Calculated properties

Calculations on a tetragonal Ba24GeSi7O40(110) slab (I-4m2, tetragonal) with DFT-r2SCAN yield a surface energy per unit area of 0.79 J/m². With DFT-r2SCAN, we obtain for an orthorhombic ThTaC2(112) slab (Pnma, orthorhombic) a surface energy per unit area of 2.14 J/m². Calculations on an orthorhombic VIr2Al8(121) slab (Immm, orthorhombic) with DFT-r2SCAN yield a surface energy per unit area of 1.77 J/m². Calculations on the (101) surface of Zr6CN2 (P42/mnm) with DFT-r2SCAN yield a surface energy per unit area of 2.15 J/m². With DFT-r2SCAN, we obtain for a D023 Pd3Tl(114) slab a surface energy per unit area of 1.15 J/m². Calculations on the (101) surface of Sr4SnN4 (P-1) with r2SCAN+rVV10 yield a surface energy per unit area of 0.96 J/m². With DFT-r2SCAN, we obtain for a triclinic ZrTi7Nb8Sb8O48(1-10) slab (P1, triclinic) a surface energy per unit area of 0.85 J/m². With DFT-r2SCAN, we obtain for a monoclinic Tb2Pd5Ge2(001) slab (C2/m, monoclinic) a surface energy per unit area of 1.34 J/m². Calculations on an alpha-Sc(10-10) slab with r2SCAN+rVV10 yield a surface energy per unit area of 1.41 J/m². With DFT-r2SCAN, we obtain for a low-temperature V3O5(100) slab a surface energy per unit area of 1.22 J/m². Calculations on a monoclinic Pb16Zn4HfTi3Nb8O48(110) slab (Cm, monoclinic) with DFT-r2SCAN (remark: perhaps lowered by a distortion) yield a surface energy per unit area of 0.98 J/m². Calculations on a tetragonal TbMo2Al4(101) slab (I4/mmm, tetragonal) with DFT-r2SCAN yield a surface energy per unit area of 1.88 J/m².